crystal & case & method & remark & O 1s binding energy shift without final-state effects, relative to the O average in the defect-free film [eV] & defect-induced initial-state shift in the O 1s binding energy of the same atom [eV] \\
\hline
amorphous Ga-Zn oxide (Ga:Zn = 5:1) & O atom (bonded to 2 Ga and 1 Zn; 3.38 Å from the defect) at interstitial H (charge +1; as a hydroxyl; nearest metals Ga at 2.3 Å, Ga at 2.4 Å, Ga at 2.7 Å, Ga at 2.9 Å and Ga at 3.0 Å) & r²SCAN & not checked against measurements; a learned potential made the glass; without the cell's charged background, about 0.2 eV higher per unit of positive charge; with the core hole its sign may differ & -0.10 & 0.12 \\
amorphous InGaZnO_x (In/Ga/Zn molar ratio 2/1/2) & O atom (bonded to 3 In and 1 Ga; 2.68 Å from the defect) at an O vacancy holding one H (charge +1; as H on metal; the missing O was bonded to 2 In and 1 Ga; nearest metals In at 2.0 Å, Ga at 2.0 Å, In at 2.1 Å, Ga at 3.2 Å and Zn at 3.6 Å) & r²SCAN & not checked against measurements; a learned potential made the glass; includes a lasting rearrangement of the glass; without the cell's charged background, about 0.2 eV higher per unit of positive charge; with the core hole its sign may differ & -0.14 & -0.01 \\